We ran PET-OMat-S (machine-learned potential) on orthorhombic SnCo3Mn2 in Cmmm and found that its E_f is -0.03 eV/atom.
We ran HSE06 hybrid DFT on tetragonal Co4FeMn3 in P4/mmm (remark: doubtful: it includes the strain energy of another functional's geometry) and found that its E_f is -0.02 eV/atom.